Calculated properties

Q: What does AM05 give for LaSiGeTaO8 [I-4m2] (-1.5% biaxial strain in the (100) plane)?
A: The hole mass (harmonic mean over directions) is 0.909 m_e.

Task: estimate the PBE+D3(BJ) result for trigonal ordered MoS0.75Se0.75Te0.5 [P3m1] (ε_biax = +1.6% in the (0001) plane).
Answer: lattice constant a 3.328 Å, lattice constant c 25.29 Å, density 6.655 g/cm³, mean distance to the nearest neighbour 2.520 Å, shortest distance from S to its first shell of neighbours 2.434 Å and longest distance from S to its first shell of neighbours 2.445 Å